{"compound": "a-La2O3 on a-SiO2", "system": "O atom (bonded to 4 La at 2.31 to 2.96 Å; 5.3 Å into the amorphous La2O3 from the interface) in a stack", "method": "PBEsol ΔSCF on HSE06 geometries", "remark": "atoms' shifts narrowly missed their lab check; one small model of the interface", "E_B − ⟨E_B⟩ for O 1s (average taken inside the amorphous La2O3) [eV]": -0.16, "initial-state (IS) term of the O 1s core-level shift (CLS) with the mean line inside the amorphous La2O3 taken as zero [eV]": -0.09, "O 1s binding-energy shift due to final-state effects (reference: average line inside the amorphous La2O3 film) [eV]": -0.07}
{"compound": "surface reaction NiF2* → NiF* + F* on the Ni-terminated δ-Ni2Si(100) surface (axes b < a < c)", "method": "harmonic transition-state theory on rev-vdW-DF2", "remark": "this method missed its lab check on barriers; a pose with a barely broken bond is lower; no saddle, as the path falls straight to the products", "log₁₀ of the forward rate constant k_f (s⁻¹) at 200 °C": 12.3, "log₁₀ of the forward rate constant k_f (s⁻¹) at 300 °C": 12.3, "log₁₀ of the forward rate constant k_f (s⁻¹) at 400 °C": 12.3}